ScAlNb2Te6 (Imm2); r²SCAN+rVV10; D$_{calc}$: 6.02 g/cm³; energy above the lowest-energy combination of other phases: 41 meV/atom; cohesive energy: 4.40 eV atom⁻¹
Ba$_{2}$Fe$_{3}$CdAs$_{4}$ (P4/nmm); DFT-r2SCAN; net magnetization: 0.00 μB per atom
TlPb$_{2}$BiO$_{4}$ (Pmn2$_{1}$); r²SCAN+rVV10; shear modulus: 11 GPa; Young's modulus of elasticity: 29 GPa
FeSc$_{2}$TiO$_{5}$N (P$\bar{6}$m2); r²SCAN+U; formation enthalpy: -2.87 eV atom⁻¹
MgZrSe$_{3}$ (P2$_{1}$/m); r²SCAN+rVV10; atomic volume: 23.9 Å3/atom
MgSn$_{3}$As$_{2}$Br$_{2}$ (R$\bar{3}$m); r²SCAN+rVV10; formation enthalpy: -0.58 eV atom⁻¹
LaFe$_{4}$Si$_{2}$ (I4/mmm); DFT-r2SCAN (remark: the magnetic order is undecided); largest site-resolved magnetic moment: 2.88 Bohr magnetons; μ$_{0M}$: 0.00 T; magnitude of the spin polarization at the Fermi level: 0.00 %; magnetic energy difference ΔE = E$_{other}$ − E$_{FM}$ (lowest-energy other order): -4 meV per magnetic atom
Ba$_{2}$Ti$_{2}$Te$_{5}$ (P2$_{1}$/m); DFT-r2SCAN; formation enthalpy: -1.31 eV atom⁻¹
L12 TiCo3 (Pm-3m), double counting: fixed, bands: r2scan, kelvin: 600; r²SCAN+DMFT at 600 K with a fixed double counting; magnetic-ion contribution to the states at the poorer edge of the DMFT gap (0 if there is no gap or a wide band sets it): 0.00 %
Ca$_{2}$TcSiO$_{6}$ (P2$_{1}$/c); DFT-HSE06; largest site-resolved magnetic moment: 1.68 Bohr magnetons; μ$_{0M}$: 0.00 T; magnetic energy difference ΔE = E$_{other}$ − E$_{FM}$ (lowest-energy other order): -19 meV per magnetic atom
MnZrO3 (P63cm); r²SCAN+U; bulk modulus K: 173 GPa
CuSnP (Pnma); r²SCAN+rVV10; formation enthalpy: -0.01 eV atom⁻¹
W$_{2}$B (ditungsten boride) (I4/mcm); DFT-r2SCAN; D$_{calc}$: 17.09 g/cm³; energy above the lowest-energy combination of other phases: -13 meV/atom; cohesive energy: 7.64 eV atom⁻¹; DOS(E$_{F}$): 0.54 per eV per atom; vs measured: density 17.09 g/cm³ (tetragonal, theoretical (X-ray) density)
HfVZn$_{2}$ (R$\bar{3}$m); DFT-r2SCAN; formation enthalpy: -0.22 eV atom⁻¹
MnHfN2 (P63mc); DFT-r2SCAN; shear modulus: 80 GPa; Young's modulus of elasticity: 210 GPa
Zn3CoTaN4 (Cmm2); DFT-r2SCAN; largest site-resolved magnetic moment: 1.52 Bohr magnetons; μ$_{0M}$: 0.00 T; magnetic energy difference ΔE = E$_{other}$ − E$_{FM}$ (lowest-energy other order): -19 meV per magnetic atom
Sc3S4 (Cmmm); the RPA on formation and cohesion (on r²SCAN's orbitals); compound formation energy from RPA total energies: -2.16 eV atom⁻¹; cohesive energy E$_{coh}$ from ACFDT-RPA: 5.41 eV atom⁻¹
GaCrMoTe$_{4}$ (R3m); r²SCAN+rVV10 (remark: the magnetic order is undecided); largest site-resolved magnetic moment: 3.17 Bohr magnetons; μ$_{0M}$: 0.20 T; magnetic energy difference ΔE = E$_{other}$ − E$_{FM}$ (lowest-energy other order): 0.0 meV per magnetic atom
MoCoPt$_{2}$ (P2$_{1}$/m); DFT-r2SCAN; atomic volume: 14.3 Å3/atom
Cs$_{2}$KEuF$_{6}$ (Fm$\bar{3}$m); r²SCAN+rVV10 (remark: the magnetic order is undecided); net magnetization: 0.60 μB per atom
WFeC (Pnma); DFT-r2SCAN; bulk modulus K: 294 GPa
Sr2Fe2Rh3B4 (Fmmm); DFT-r2SCAN; D$_{calc}$: 7.07 g/cm³; energy above the lowest-energy combination of other phases: 171 meV/atom; cohesive energy: 5.25 eV atom⁻¹; DOS(E$_{F}$): 0.34 per eV per atom
YZrO$_{2}$N (P$\bar{3}$m1); DFT-r2SCAN; atomic volume: 12.8 Å3/atom
Pa$_{2}$IrAl$_{3}$ (P6$_{3}$/mmc); DFT-r2SCAN; D$_{calc}$: 10.87 g/cm³; energy above the lowest-energy combination of other phases: 13 meV/atom; cohesive energy: 5.75 eV atom⁻¹; DOS(E$_{F}$): 0.48 per eV per atom